Simulation summary

At the r²SCAN level, a dilute Sc solute in FeB-type SiTi shows a solution enthalpy ΔH$_{sol}$ of scandium of -1.30 eV, a solution energy of Sc at the solubility limit of 0.39 eV and a Sc solute misfit volume ΔV of 5.8 Å³.